Computed values

aluminum-doped 4H-SiC with a doping concentration of 10^20.7 cm⁻³, annealed at 1200 °C after growth at 2200 °C, an anion share of 1 and a hydrogen pressure of 10^−1 bar
functional: VASP (PBEsol with hybrid band edges)
remark: hydrogen from H2 or its compound with the anion, whichever gives it the lower chemical potential
log10 of the free hole concentration p in cm⁻³: 18.47
log₁₀ of the concentration of compensating charges in cm⁻³: 19.11
log10 of the solubility limit in cm⁻³: 20.36
dopant chemical potential relative to saturation: 0.278 eV